DFT results

formula & system & theory & remark & result \\
\hline
a free-standing (001) film of 6 cation layers cut from tetragonal (P42/nmc) ZrO2 & indexed on a 3.6 × 3.6 × 5.2 Å cell, with 1 NH3 taken up on each face per 26 Å² cell & r2SCAN+rVV10 & not checked against measurements; the film left that phase as it relaxed, and what it became depends on the search; sensitive to the arrangement of H & interlayer separation Δz between cation planes 1 and 2 (plane 1 on the higher-vacuum-level side) 2.636 Å; interlayer separation Δz between cation planes 2 and 3 (plane 1 on the higher-vacuum-level side) 2.643 Å; interlayer separation Δz between cation planes 3 and 4 (plane 1 on the higher-vacuum-level side) 2.640 Å; interlayer separation Δz between cation planes 4 and 5 (plane 1 on the higher-vacuum-level side) 2.644 Å; interlayer separation Δz between cation planes 5 and 6 (plane 1 on the higher-vacuum-level side) 2.627 Å \\
vacuum-separated Hf₀.₅Zr₀.₅O₂ (110) slab containing 6 cation planes and constructed from the tetragonal structure (space group P42/nmc) & indexing cell 3.6 × 3.6 × 5.2 Å, alternate-plane Hf/Zr order, substitution per face: 1 × (2 F for one O) per 26 Å² & r2SCAN+rVV10 & not checked against measurements; it may have no barrier to the lower form; only metastable & interlayer separation Δz between cation planes 1 and 2 (plane 1 on the higher-vacuum-level side) 2.597 Å; interlayer separation Δz between cation planes 2 and 3 (plane 1 on the higher-vacuum-level side) 2.525 Å; interlayer separation Δz between cation planes 3 and 4 (plane 1 on the higher-vacuum-level side) 2.545 Å; interlayer separation Δz between cation planes 4 and 5 (plane 1 on the higher-vacuum-level side) 2.522 Å; interlayer separation Δz between cation planes 5 and 6 (plane 1 on the higher-vacuum-level side) 2.600 Å \\
freestanding (001)-oriented HfO₂ thin film 6 cation layers thick, cut from the ferroelectric orthorhombic Pca2_1 phase & polar c axis, 1 O replaced by 2 F apiece on each surface per 26 Å² cell, faces labeled by the as-cut polarization & r2SCAN+rVV10 & not checked against measurements; the film left that phase as it relaxed, and what it became depends on the search & cation interlayer distance d_1,2, counted from the positive polar face 2.593 Å; cation interlayer distance d_2,3, counted from the positive polar face 2.622 Å; cation interlayer distance d_3,4, counted from the positive polar face 2.612 Å; cation interlayer distance d_4,5, counted from the positive polar face 2.609 Å; cation interlayer distance d_5,6, counted from the positive polar face 2.626 Å \\